PBEsol ΔSCF on r2SCAN geometries run on silicon, complex of the Cu interstitial and a substitutional Sn atom, charge +1, atom: Si with 3 Si at 2.34 to 2.37 Å, 1 Cu at 2.47 Å and 1 Sn at 2.59 Å, 2.5 Å from the defect (remark: such values missed their lab check; one k-point can split like atoms by about 0.3 eV; the frozen core may make Si's shifts 10 to 20% too large) finished: core-level Si 2p binding-energy shift (relative to the perfect crystal) = 0.34 eV
r2SCAN meta-GGA run on beta-Si3N4 (P63/m), Ge on Si's site next to a vacancy of N, on the N site with 3 Si neighbours at a mean 1.74 Å, net spin 1 μB at charge -2 and 0 μB at charge -3, in a metastable form at charge -2 (remark: it has rearranged away from the named sites; such energies were too low in their lab check) finished: vertical emission energy if radiative (electron capture at charge -2) = 0.44 eV, vertical photoionization energy (electron release from charge -3) = 2.49 eV, vertical emission energy if radiative (hole capture at charge -3) = 2.49 eV, vertical photoionization energy (hole release from charge -2) = 4.55 eV
RPBE//r2SCAN+rVV10 run on N-adsorbed Cu(111) (θ = 1.5 N/nm², initially adsorbate-free surface), reaction 1/2 N2(g) → N(surface), surface area of 0.66 nm² per cell (remark: r2SCAN+rVV10 missed its lab check) finished: mean reaction energy (from zero up to this coverage) = 1.88 eV
PBE0-D3(BJ) run on gas-phase reaction GeMe3(SiCl3) → GeMe3 + SiCl3 finished: bond dissociation enthalpy at 298 K = 316.1 kJ/mol, reaction entropy at 298 K and 1 bar = 184 J/(mol K)
r2SCAN with semicore states run on amorphous InGaZnO4 of low density (5.53 g/cm³), Zn atom (bonded to 6 O at 1.87 to 2.37 Å), defect-free, quenched sample 5 (remark: such values missed their lab check; a learned potential made the glass) finished: quadrupole coupling C_Q of ⁶⁷Zn = -37.6 MHz
DD-PBE0 on r2SCAN+rVV10 geometries run on periodic (111) heterostructure of alternating SrTiO3 and SrHfO3 perovskite layers, P-1 phase, 3/1 cation-layer periodicity, no external stress (remark: not checked against measurements) finished: calculated band gap = 3.9 eV
PBEsol ΔSCF on r2SCAN+rVV10 geometries run on amorphous SiO2 surface at a coverage of 4.1 OH per nm², C atom (in C6H14NSi; bonded to 2 H and 2 C; one of 2 alike) of the adsorbed product of the step O-H* + SiMe3(NC4H8) → O-SiMe2(NC4H8)* + CH4, adsorbate coverage of 0.69 per nm² (remark: its lab check passed, but had no case like this; one small patch, and a learned potential made the glass; the surface is metastable, as it has a lower form; the product may have lower forms) finished: core-level C 1s binding energy (from the vacuum level of the adsorbate-free surface, calibrated to one measured line) = 290.32 eV
r2SCAN + Boltzmann transport with a constant mean free path run on CaGa (Cmcm), r2SCAN structure, axes a < c < b (remark: not checked against measurements; the lattice has imaginary phonons at 295 K in one or more functionals) finished: transverse orbital magnetoresistance Δρ/ρ (averaged over three axes, with field times mean free path at 100 T nm) = 0.74 %, transverse orbital magnetoresistance Δρ/ρ (averaged over three axes, with field times mean free path at 1000 T nm) = 25 %, longitudinal orbital magnetoresistance Δρ/ρ (averaged over three axes, with field times mean free path at 100 T nm) = 0.20 %, longitudinal orbital magnetoresistance Δρ/ρ (averaged over three axes, with field times mean free path at 1000 T nm) = 5.2 %